Calculated properties

With HISS, we obtain for PtNi3Ge2 (P4mm, No. 99) a N(E) within ~0.2 eV of EF of 0.143 states/eV per atom.
Calculations on Cd3HgBe2Te6 (P3m1) with r²SCAN yield a lowest zone-center optical phonon frequency (negative if imaginary) of 16.38 1/cm.
With GGA-PBEsol, we obtain for ZrTiZnIn (P4mm, No. 99) a Debye temperature from elastic constants of 333.6 K.
With SOGGA, we obtain for HgBe4STe4 (R3m, No. 160) (remark: doubtful: the gap is so narrow that the bands may be inverted) an electron effective mass of 0.48 mₑ.
With r2SCAN+SOC, we obtain for TaNbGe2Si2 (Amm2, No. 38) an average volume per atom of 15.4 Å³/atom.
Calculations on Cu3PtNi2 (P3m1) with LAK (remark: doubtful: it includes the strain energy of another functional's geometry) yield an enthalpy of formation of 0.01 eV/atom.
With r²SCAN, we obtain for CaZn3O4 (Amm2, No. 38) an enthalpy of formation of -1.94 eV/atom.
With GGA-PBEsol, we obtain for BaSr2MgTe4 (Cmmm, No. 65) (remark: without LO-TO splitting) a highest optical phonon frequency at Γ of 180 1/cm.
Calculations on ordered Sn0.25Si0.75 (Pmma, No. 51) with LDA yield a N(E) within ~0.2 eV of EF of 0.116 states/eV per atom.
Calculations on stannite Cu2CdSnTe4 (uniaxial strain ε = +0.8% along [001]) with r²SCAN yield a lowest zone-center optical phonon frequency (negative if imaginary) of 44.37 1/cm.
Calculations on Pb2CoZnO2Se2 (P3m1) with HISS (remark: not the ground state) yield an electron effective mass of 0.40 mₑ.
With LDA, we obtain for hafnium indium carbide MAX phase a N(E) within ~0.2 eV of EF of 0.241 states/eV per atom.